Calculated properties

optB88-vdW//r2SCAN+rVV10 gives a full inhibitor layer of ethanethiol (bound by EtSH → C2H5S* + ½ H2) on clean W(110) (1.48 nm² surface unit cell, packing density 6.1 molecules/nm²) (remark: r2SCAN+rVV10 missed its lab check on layers' densities and losses; the full layer's count is a toss-up) a mean ΔE_rxn per molecule of -2.29 eV and a ΔE for re-adding the most weakly bound molecule to the layer of -2.31 eV. HSE06-D3(BJ)//r2SCAN+rVV10 gives a full inhibitor layer of trimethoxy(propyl)silane (bound by Si(nPr)(OMe)3 + H* → SiC5H13O2* + CH4O) on OH- and NH-terminated β-Si3N4(0001) (6.0 OH/nm², 6.0 NH/nm²) (1.50 nm² surface unit cell, packing density 2.0 molecules/nm²) (remark: r2SCAN+rVV10 missed its lab check on layers' densities and losses; the slab has a lower form; this layer may not form) a mean ΔE_rxn per molecule of -0.93 eV and a ΔE for re-adding the most weakly bound molecule to the layer of -1.13 eV. r2SCAN+rVV10 gives a full inhibitor layer of (tert-butyl)(dimethylamino)dimethylsilane (bound by SiMe2(tBu)(NMe2) + H* → SiC6H15* + C2H7N) on amorphous Al2O3 surface with an OH density of 7.2 nm⁻² (1.11 nm² surface unit cell, packing density 1.8 molecules/nm²) (remark: this method missed its lab check on layers' densities and losses; one patch of a glass that a learned potential made; the slab has a lower form; this layer may not form) a mean ΔE_rxn per molecule of -1.26 eV and a ΔE for re-adding the most weakly bound molecule to the layer of -1.22 eV. HSE06-D3(BJ)//r2SCAN+rVV10 gives a full inhibitor layer of aniline (bound by aniline + OH* → C6H6N* + H2O) on amorphous WO3 with 4.1 OH per nm² (a model of tungsten's native oxide) (1.46 nm² cell, 2.7 molecules per nm²) (remark: r2SCAN+rVV10 missed its lab check on layers' densities and losses; one patch of a glass that a learned potential made; this layer may not form) a mean ΔE_rxn per molecule of -0.10 eV and a ΔE for re-adding the most weakly bound molecule to the layer of 0.02 eV. rev-vdW-DF2//r2SCAN+rVV10 predicts that a full inhibitor layer of chlorotrimethylsilane (bound by SiMe3Cl → SiC3H9* + Cl*) on clean Mo(110) (1.54 nm² surface unit cell, packing density 2.0 molecules/nm²) (remark: r2SCAN+rVV10 missed its lab check on layers' densities and losses; its electronic state is in doubt) has a mean ΔE_rxn per molecule of -2.38 eV and a ΔE for re-adding the most weakly bound molecule to the layer of -2.38 eV. HSE06-D3(BJ)//r2SCAN+rVV10 predicts that a full inhibitor layer of (dimethylamino)trimethylsilane (bound by SiMe3(NMe2) + H* → SiC3H9* + C2H7N) on hydroxylated wurtzite ZnO(0001), with 5.6 bridging OH per nm² (1.44 nm² cell, 2.8 molecules per nm²) (remark: r2SCAN+rVV10 missed its lab check on layers' densities and losses; this layer may not form) has a mean ΔE_rxn per molecule of -1.22 eV and a ΔE for re-adding the most weakly bound molecule to the layer of -1.32 eV. r2SCAN+rVV10 gives a full inhibitor layer of bis(dimethylamino)dimethylsilane (bound by SiMe2(NMe2)2 → SiC6H17N2* + ½ H2) on clean Cu(111) (1.48 nm² surface unit cell, packing density 2.0 molecules/nm²) (remark: this method missed its lab check on layers' densities and losses; the full layer is unfavourable at 200 °C and 100 Pa; this layer may not form) a mean ΔE_rxn per molecule of -0.14 eV and a ΔE for re-adding the most weakly bound molecule to the layer of 0.00 eV. rev-vdW-DF2//r2SCAN+rVV10 gives a full inhibitor layer of butanethiol (bound by BuSH → C4H9S* + ½ H2) on clean TiN(100) (1.78 nm² surface unit cell, packing density 5.6 molecules/nm²) (remark: r2SCAN+rVV10 missed its lab check on layers' densities and losses; its electronic state is in doubt) a mean ΔE_rxn per molecule of -1.26 eV and a ΔE for re-adding the most weakly bound molecule to the layer of -0.77 eV. ωB97M-V//r2SCAN+rVV10 gives a full inhibitor layer of 3-hexyne (bound by hexyne + H* → C6H11*) on hydroxylated monoclinic ZrO2(-111) facet bearing 4.5 bridging OH groups per square nanometer (1.33 nm² surface unit cell, packing density 3.0 molecules/nm²) (remark: r2SCAN+rVV10 missed its lab check on layers' densities and losses; sensitive to the site; this layer may not form) a mean ΔE_rxn per molecule of -1.89 eV and a ΔE for re-adding the most weakly bound molecule to the layer of -2.03 eV. ωB97M-V//r2SCAN+rVV10 gives a full inhibitor layer of tris(dimethylamino)(methyl)silane (bound by SiMe(NMe2)3 + H* → SiC5H15N2* + C2H7N) on amorphous SiO2 with 4.1 OH per nm² (1.45 nm² cell, 1.4 molecules per nm²) (remark: r2SCAN+rVV10 missed its lab check on layers' densities and losses; one patch of a glass that a learned potential made; the slab has a lower form) a mean ΔE_rxn per molecule of -1.37 eV and a ΔE for re-adding the most weakly bound molecule to the layer of -1.35 eV. r2SCAN+rVV10 gives a full inhibitor layer of aniline (bound by aniline → C6H6N* + ½ H2) on Ru(0001), with a quarter layer of O in hcp hollows (2×2) (1.76 nm² cell, 4.0 molecules per nm²) (remark: this method missed its lab check on layers' densities and losses) a mean ΔE_rxn per molecule of -1.17 eV and a ΔE for re-adding the most weakly bound molecule to the layer of -1.15 eV. rev-vdW-DF2//r2SCAN+rVV10 gives a full inhibitor layer of benzenethiol (bound by PhSH + OH* → C6H5S* + H2O) on amorphous HfO2 with 6.7 OH per nm² (1.19 nm² cell, 4.2 molecules per nm²) (remark: r2SCAN+rVV10 missed its lab check on layers' densities and losses; one patch of a glass that a learned potential made; the full layer is unfavourable at 200 °C and 100 Pa) a mean ΔE_rxn per molecule of 0.04 eV and a ΔE for re-adding the most weakly bound molecule to the layer of 0.38 eV.